compound & space group & method & calculated electronic band gap [eV] \\
\hline
GeScSb3S7 & P3m1 & rVV10 & 0.69 \\